Computed values

Q: What does HSE06 on r2SCAN+rVV10 geometries give for a free-standing (010) slab of polar orthorhombic (Pca21) Hf0.5Zr0.5O2 with 8 cation layers (polar axis: c, ordering: alternate Hf and Zr planes, adsorbate loading per face: 2 H2O per 27 Å²) (remark: not checked against measurements; sensitive to the arrangement of H; the k-mesh can miss a band edge)?
A: The electron affinity (mean of both faces) is 2.29 eV.

Task: estimate the r2SCAN+rVV10 result for a free-standing (111) film of 10 cation layers cut from polar orthorhombic (Pca21) HfO2 (polar axis c, bare) (remark: not checked against measurements; the k-mesh can miss a band edge).
Answer: electron affinity (from the bulk band edge, polarization's positive face) 0.10 eV and electron affinity (from the bulk band edge, polarization's negative face) 4.76 eV

Task: estimate the r2SCAN+rVV10 result for a free-standing (101) slab of polar orthorhombic (Pca21) ZrO2 with 7 cation layers (polar axis [001], no adsorbates) (remark: not checked against measurements; it may have no barrier to the lower form; only metastable; the k-mesh can miss a band edge).
Answer: electron affinity (polarization's positive face) 1.75 eV and calculated band gap (counting any surface states) 3.15 eV

Q: What does one-shot HSE06 on r2SCAN+rVV10 orbitals and geometries give for a free-standing (110) film of 6 cation layers cut from rutile (P42/mnm) TiO2 (2×1 cell, bare, doped with 2 Gd for Ti and 1 O vacancy per 38 Å² cell, dopants in the outermost cation layer) (remark: not checked against measurements; includes a lasting rearrangement of the host; one-shot gaps come out too wide in this compound; the k-mesh can miss a band edge; 4f levels left out)?
A: The electron affinity (face near the dopants) is 3.92 eV, the electron affinity (far face) is 4.40 eV and the calculated band gap (counting any surface states) is 3.87 eV.

Task: estimate the one-shot HSE06 on r2SCAN+rVV10 orbitals and geometries result for an isolated slab of 6 cation layers cleaved from bulk rutile TiO2 (P42/mnm) along the (110) plane (2×1, no adsorbates, 2 Ga_Ti + 1 V_O / 38 Å², dopants in the outermost cation layer) (remark: not checked against measurements; one-shot gaps come out too wide in this compound; the k-mesh can miss a band edge).
Answer: electron affinity (face near the dopants) 4.06 eV, electron affinity (far face) 4.40 eV and calculated band gap (counting any surface states) 3.92 eV

Q: What does one-shot HSE06 on r2SCAN+rVV10 orbitals and geometries give for a free-standing 4-cation-layer (0001) slab of hexagonal P-3m1 La2O3 (indexed using lattice parameters 3.9, 3.9 and 6.1 Å, applied biaxial strain of -2%, nothing adsorbed) (remark: not checked against measurements; the k-mesh can miss a band edge)?
A: The electron affinity (from the bulk band edge, mean of both faces) is 1.18 eV.

Task: estimate the one-shot HSE06 on r2SCAN+rVV10 orbitals and geometries result for a free-standing (101) film of 6 cation layers cut from rutile (P42/mnm) TiO2 (2×1 cell, with 1 × (3 O replaced by 2 N) on each face per 50 Å² cell) (remark: not checked against measurements; one-shot gaps come out too wide in this compound; the k-mesh can miss a band edge).
Answer: electron affinity (from the bulk band edge, mean of both faces) 4.28 eV